Simulation summary

## PdRuCa2H6 in Fm-3m, #225, temperature: 600, bands: hse06
Boltzmann transport with scattering in proportion to the density of states (r2SCAN's bands fitted to HSE06's, with spin-orbit coupling) results
thermoelectric power of the undoped compound at 600 K, with relaxation time inversely proportional to the density of states: -279 μV K⁻¹